[SCAN] GePt4Si3Ti4 (I-42m): computed electronic band gap = 1.15 eV
[MS-PBEl] Au2CaSrZn (Imm2): electronic density of states near the Fermi level (within about 0.2 eV) = 0.452 states/eV per atom
[PET-OMat-S (machine-learned potential)] AgAuSiTe4Zn (I-4): polycrystalline shear wave velocity = 1.678 km s⁻¹, θ_D from the mean sound velocity = 179.0 K
[DFT-r2SCAN] BaCu2HfS4 (I222), -2.4% uniaxial strain along [100]: V/N = 23.9 A^3/atom
[HSE06+D3(BJ)] AlBiSe3 (C2/m): computed electronic band gap = 1.59 eV
[DFT-r2SCAN] AgCuAl2Te4 (I-4), +3% biaxial strain in the (100) plane, other dimensions held (remark: without LO-TO splitting): highest Γ-point phonon frequency = 298 cm^-1
[DFT-r2SCAN] GaRu3 (Fm-3m), cell parameters taken from Fe3Ga: electronic density of states near the Fermi level (within about 0.2 eV) = 1.105 states/eV per atom, ⟨v_F⟩ = 2.193 10⁵ m/s
[HSE06+D3(BJ)] S3Se2TeZr3 (P3m1), -2.4% isotropic strain within the (0001) plane: electronic density of states near the Fermi level (within about 0.2 eV) = 0.151 states/eV per atom, energy difference ΔE with respect to the unstrained lattice = 10.48 meV atom⁻¹, average in-plane stress (tensile positive) = -3.327 GPa
[SevenNet-0 (machine-learned potential)] MoNb5 (Cmmm): bulk elastic modulus = 193 GPa
[LDA+U] MgMn2P2 (P-3m1): electronic density of states near the Fermi level (within about 0.2 eV) = 0.838 states/eV per atom, spin polarization ratio near the Fermi energy = -26.18 %, maximum spin magnetic moment on a single atom = 0.779 Bohr magnetons
[DFT-HSE06] Se4TeZn5 (I-4m2): computed electronic band gap = 2.00 eV
[PET-MAD-S 1.6 (machine-learned potential)] AlN2W (P3m1): formation energy from the elements = -0.82 eV atom⁻¹
[rVV10] AuBr4Tl (C2/m), -0.75% isotropic strain within the (010) plane: energy difference ΔE with respect to the unstrained lattice = 0.384 meV atom⁻¹, average in-plane stress (tensile positive) = -0.250 GPa
[PET-OMat-S (machine-learned potential)] Ca2IrLa2 (P4/mmm): formation energy from the elements = -0.34 eV atom⁻¹
[DFT-r2SCAN] Hg5S4Te (R3m): V/N = 27.8 A^3/atom
[DFT (LDA)] caesium telluride (Pnma): V/N = 45.9 A^3/atom